Computed values

With revPBE, we obtain for ordered Al0.5In0.5 (P4/mmm) (remark: doubtful) a N(E) within ~0.4 eV of E_F of 0.443 states/eV per atom.

Calculations on Bi4O4TeSe (Cmmm) with GGA-PBEsol yield a heat of formation of -0.98 eV per atom.

With MACE-MPA-0 (machine-learned potential), we obtain for the La_Ca defect in cotunnite-type CaH2 (1 of 8 replaced) an energy of substitution of 0.27 eV.

With LDA, we obtain for InP3O9 (Cc) (remark: doubtful: it includes the strain energy of another functional's geometry) a heat of formation of -2.32 eV per atom.

With GGA-PBEsol, we obtain for the (10-10) surface of w-BN (P63mc) (8.8 Å film) a mean distance to the closest neighbouring atom of 1.497 Å, a z_max − z_min of the slab's atomic positions of 7.215 Å and a closest atom–atom distance of 1.391 Å.

With MS2, we obtain for ordered Sc0.25In0.75N (Pm-3m) a bulk modulus B of 185 GPa.

With GGA-PBEsol, we obtain for a (010)-oriented surface of Ga2AlP2As (Cm) (film thickness 7.8 Å) an E_surf of 0.84 J/m².

With r²SCAN, we obtain for Ga4AsBi3 (Amm2) a N(E) within ~0.4 eV of E_F of 0.118 states/eV per atom.

With PET-MAD-S 1.6 (machine-learned potential), we obtain for Mg4CdHgZn2S8 (Cm) a V/N of 22.6 A^3/atom.

With r²SCAN, we obtain for a (001)-oriented surface of PtNi2 (Immm) (film thickness 7.7 Å) a magnetization M of 0.66 μB/atom.

Calculations on Mo substituting for Ti in TiNbAlC (P-3m1) (1 in 8) with r²SCAN (remark: doubtful) yield an energy of substitution of 0.79 eV.

With MACE-MPA-0 (machine-learned potential), we obtain for AuGaGeTe3Se (P1) a heat of formation of -0.22 eV per atom.

With PBE+D3(BJ), we obtain for the Cd_Ga defect (next to 1 Ga, 2 Se and 1 Te) in Ga3Te2Se (C2/m) (1 of 18 replaced) a unit-cell parameter a of 17.11 Å, a lattice parameter b of 4.031 Å, a length of lattice vector c of 10.20 Å, a mean dopant–neighbour distance over the 4 closest atoms of 2.714 Å and a volumetric strain based on volume per atom of -0.119 %.

Calculations on the Al_Hg defect in ordered Cd0.5Hg0.5Te (R3m) (1 of 7 replaced) with GGA-PBE yield a unit-cell parameter a of 4.689 Å, a length of lattice vector c of 22.93 Å, a mean dopant–neighbour distance over the 4 closest atoms of 2.686 Å and a volumetric strain based on volume per atom of -0.596 %.

With PET-OMat-S (machine-learned potential), we obtain for the Vac_Si (q = 0) defect (next to 2 Co, 4 Ni and 2 Si) in CoNiSi2 (Pmc21) (32-atom simulation cell, with respect to the elemental phases) an E_form of 2.46 eV.

Experimentally, Mg0.4Zn0.6O (alloy, wurtzite, P63mc) has an optical gap of 4.35 eV (film, 298 K, direct-gap plot, excitonic edge, barrier layer, optical transmittance). With GGA-PBEsol, we obtain for the Al_Zn defect (site 2 of 3) in ordered Mg0.4Zn0.6O (Cm) (doped with 11.1% aluminum) a calculated widest band gap in the vicinity of the Fermi level of 1.581 eV and a calculated occupied-unoccupied gap of 0.000 eV.